At the GGA-PBEsol level, the band of the Ru-C stretch of CH2 bonded to C and Ru (mixed with the skeletal bend at C bonded to three C and Ru; 2 modes per cell) at the reacting site after the step O-H* + Ru(EtCp)(dmpd) → O-Ru(dmpd)* + EtCpH (dmpd = 2,4-dimethylpentadienyl) on low-cristobalite SiO2(101) (single-silanol coverage: 4.9 nm⁻²) (1.6 nm² cell) (remark: not checked against measurements; the product may have lower forms) shows an out-of-plane IR intensity per cell of 1.0 km/mol.
According to GGA-PBEsol, the band of the Si-H stretch of SiH bonded to B, two Si and Sn (one mode per cell) at the reacting site after the step BH3(g) → BH2* + H* (at the two atoms of one dimer (bare Si and bare Sn)) on (2×1) reconstruction of clean Si(001) (2.4 nm² cell) (remark: not checked against measurements; the product may have lower forms; rough, from few k-points) has an absolute IR intensity A per cell (E ∥ surface, both directions summed) of 140 km/mol.
According to rev-vdW-DF2, the band of the rock of CH3 bonded to N (mixed with the antisymmetric N-C stretch of CH3 bonded to N; the 3rd highest in wavenumber of 3 such; 2 modes per cell) at the reacting site before the step NMe2* → NMe* + CH3* (earlier: NMe2 is adsorbed alone) on bare Ru(0001) surface (1.0 nm² cell) (remark: not checked against measurements) has an out-of-plane IR intensity per cell of 0.0 km/mol.
At the r2SCAN+rVV10 level, the band of the skeletal bend at C bonded to Mo and O (mixed with the skeletal bend at Mo bonded to three Al and five C; the highest in wavenumber of 4 such; 3 modes per cell) at the reacting site after the step Mo(CO)6 → Mo(CO)5* + CO* on bare Al(111) surface (1.1 nm² cell) (remark: not checked against measurements; the product may have lower forms) shows an out-of-plane IR intensity per cell of 77 km/mol.
According to GGA-PBEsol, the band of the Al-N stretch of NH2 bonded to Al and Hf (one mode per cell) at the reacting site after the step N-H* + Hf(NMe2)4 → N-Hf(NMe2)3* + HNMe2 on NH2/H-terminated AlN(10-10) (one NH2 on each surface Al, one H on each surface N) (0.9 nm² cell) (remark: not checked against measurements; the product may have lower forms; rough, from few k-points) has an absolute IR intensity A per cell (E ∥ surface, both directions summed) of 17 km/mol.
According to GGA-PBEsol, the band of the Hf-O stretch of OH bonded to three Hf (the lower in wavenumber of 2 such; one mode per cell) at the reacting site before the step O-H* + O-HfCl3* → (O)2HfCl2* + HCl (earlier: HfCl4 binds at O-H and loses Cl as HCl; one surface proton had also moved) on hydroxylated (001) surface of monoclinic HfO2 with 7.6 bridging OH groups per nm² (1.1 nm² cell) (remark: not checked against measurements; less sure, as it couples to atoms that were held) has an out-of-plane IR intensity per cell of 8.3 km/mol.
According to rev-vdW-DF2, the band of the Hf-O stretch of O bonded to Hf and two La (one mode per cell) at the reacting site after the step HfCl4 → HfCl3* + Cl* on clean hexagonal La2O3(0001) (1.2 nm² cell) (remark: not checked against measurements; other bonds also changed, which the equation doesn't show; the product may have lower forms) has an out-of-plane IR intensity per cell of 99 km/mol.
According to rev-vdW-DF2, the band of the Al-Cl stretch of Cl bonded to Al and Ir (one mode per cell) at the reacting site after the step AlCl3 → AlCl2* + Cl* on bare Ir(111) (1.0 nm² cell) (remark: not checked against measurements; the product may have lower forms) has an out-of-plane IR intensity per cell of 5.9 km/mol.
At the rev-vdW-DF2 level, the band of the antisymmetric deformation of CH3 bonded to three Mo (mixed with the umbrella of CH3 bonded to three Mo; the lower in wavenumber of 2 such; one mode per cell) at the reacting site after the step AlMe2(OiPr) → AlMe(OiPr)* + Me* on bare Mo(110) surface (1.1 nm² cell) (remark: not checked against measurements; the product may have lower forms) shows an out-of-plane IR intensity per cell of 2.9 km/mol.
At the GGA-PBEsol level, the band of the Zr-F stretch of F bonded to two Zr (mixed with the antisymmetric Zr-F stretch of F bonded to three Zr; the higher in wavenumber of 2 such; 8 modes per cell) on fluorinated monoclinic ZrO2(-111), with 18.0 F per nm² (1.3 nm² cell) (remark: not checked against measurements; less sure, as it couples to atoms that were held; rough, from few k-points) shows an absolute IR intensity A per cell (E ∥ surface, both directions summed) of 740 km/mol.
At the r2SCAN+rVV10 level, the band of the symmetric N-H stretch of NH2 bonded to Si (one mode per cell) at the reacting site before the step N-H* + N-Hf(NH2)3* → (N)2Hf(NH2)2* + NH3 (earlier: HfCl4 binds at N-H and loses Cl as HCl, then NH3 replaces the grafted group's Cl with NH2, releasing HCl (three times)) on β-phase Si3N4 (0001) surface with areal densities of 6.0 NH2/nm² and 6.0 NH/nm² (1.5 nm² cell) (remark: not checked against measurements) shows an out-of-plane IR intensity per cell of 2.9 km/mol.
According to GGA-PBEsol, the band of the rock of CH3 bonded to Si (the lower in wavenumber of 2 such; one mode per cell) at the reacting site after the step SiMe2(NMe2)2 → SiMe2(NMe2)* + NMe2* on clean α-Al2O3(0001) surface (1.4 nm² cell) (remark: not checked against measurements; other bonds also changed, which the equation doesn't show; the product may have lower forms) has an out-of-plane IR intensity per cell of 0.4 km/mol.
At the rev-vdW-DF2 level, the band of the Mo-O stretch of O bonded to Ge and Mo (one mode per cell) at the reacting site after the step MoO2Cl* → MoO2* + Cl* (earlier: MoO2Cl2 dissociates at its bond to Cl) on adsorbate-free Ge(100) with tilted dimers in a p(2×2) arrangement (1.3 nm² cell) (remark: not checked against measurements; the product may have lower forms) shows an out-of-plane IR intensity per cell of 3.4 km/mol.
At the rev-vdW-DF2 level, the band of the symmetric Rh-F stretch of F bonded to three Rh (one mode per cell) at the reacting site after the step MoF6 → MoF5* + F* on bare Rh(111) (1.0 nm² cell) (remark: not checked against measurements; the product may have lower forms) shows an out-of-plane IR intensity per cell of 5.4 km/mol.
At the r2SCAN+rVV10 level, the band of the Si-B stretch of BH2 bonded to Si (one mode per cell) at the reacting site after the step BH3(g) → BH2* + H* (at the two atoms of one dimer (bare Si and bare Si)) on clean Si0.5Ge0.5(001) (2 × 1) (2.5 nm² cell) (remark: not checked against measurements; the product may have lower forms) shows an out-of-plane IR intensity per cell of 1.0 km/mol.